| Crystal | Case | Functional | Remark | Result |
|---|---|---|---|---|
| monoclinic HfO2 | barium-tantalum pair (Ba_Hf–Ta_Hf), charge -2, spin 1/2, about C1 symmetry, nucleus: Hf with 7 O at 2.04 to 2.24 Å, 4.02 Å from the atom with the most spin | r2SCAN on HSE06 geometries | hardly checked against measurements for such a metal; the isotropic part lacks core polarization | isotropic ¹⁷⁷Hf hyperfine coupling a 5.60 MHz; axial ¹⁷⁷Hf hyperfine coupling b (A∥ = a + 2b) 0.45 MHz |
| α-cristobalite SiO2(101) surface with 4.9 single silanol groups/nm² | reaction O-SnMe3* + NH3 → O-SnMe2(NH2)* + CH4 (co-reactant's ligand exchange; following O-H* + SnMe4 → O-SnMe3* + CH4; the grafted Sn is bonded to one O of the surface), A_cell = 1.63 nm² | transition-state theory on HSE06-D3(BJ)//r2SCAN+rVV10 with a ωB97M-V cluster correction | r2SCAN+rVV10 missed its lab check on barriers; a higher saddle may lie on the way | log10 of the rate of crossing the barrier in s⁻¹ (from the gas at 1 Torr, per free site, 100 °C) -13.8; log10 of the rate of crossing the barrier in s⁻¹ (from the gas at 1 Torr, per free site, 200 °C) -10.6; log10 of the rate of crossing the barrier in s⁻¹ (from the gas at 1 Torr, per free site, 300 °C) -8.4; log10 of the rate of crossing the barrier in s⁻¹ (from the gas at 1 Torr, per free site, 400 °C) -6.9; log10 of the rate constant of crossing the barrier in s⁻¹ (from the adsorbed state, 100 °C) -11.2; log10 of the rate constant of crossing the barrier in s⁻¹ (from the adsorbed state, 200 °C) -6.4 |